Computed values

Co6AgIrAl8 [Pm-3m, #221] by PBEsol (remark: doubtful) => largest spin moment on one atom 0.308 μB
Ba3CoTa2O9 [P-3m1] by r2SCAN => largest spin moment on one atom 2.673 μB
Cs4RuO4 [I4/m], (001) surface, 11.8 Å film by HSEsol (remark: not the ground state) => largest spin moment on one atom 1.179 μB
ilmenite nickel titanate, (11-20)-oriented surface, 7.5 Å film by LDA+U (remark: not the ground state) => largest spin moment on one atom 1.742 μB
γ-manganese selenide, (10-10)-oriented surface, 14.3 Å film by HSE06 (remark: not the ground state) => largest spin moment on one atom 4.560 μB
molybdenum dioxide [Fm-3m, #225], (111)-oriented surface, 8.5 Å film by TASK => largest spin moment on one atom 1.983 μB
MnSbS2Cl [Pnma, #62], (010)-oriented surface, 3.8 Å film by PBEsol (remark: not the ground state) => largest spin moment on one atom 4.205 μB
Cs2InCrI6 [Fm-3m, #225] by TPSS (remark: not the ground state) => largest spin moment on one atom 3.095 μB
BaReF6 [R-3m, #166], (11-20)-oriented surface, 3.7 Å film by HISS => largest spin moment on one atom 1.843 μB
KMnCO3F [P-6c2] by vdW-DF-C09 (remark: not the ground state) => largest spin moment on one atom 4.560 μB
neptunium triiodide [Cmcm, #63] by rVV10 => largest spin moment on one atom 3.847 μB
LaRuSbO6 [P312, #149], (11-20)-oriented surface, 10.5 Å film by r2SCAN+D3(BJ) => largest spin moment on one atom 1.149 μB